Simulation summary

According to GFN1-xTB (tight binding), open-framework elemental silicon (Si24) ((010) in-plane biaxial strain of -0.5%) has a frequency of the lowest Γ-point optical mode (negative values denote imaginary frequencies) of 44.95 cm⁻¹.
At the DFT-PBEsol level, c-trizirconium tetranitride [I-43d] ((110) in-plane biaxial strain of +1%) shows a frequency of the lowest Γ-point optical mode (negative values denote imaginary frequencies) of 132.2 cm⁻¹.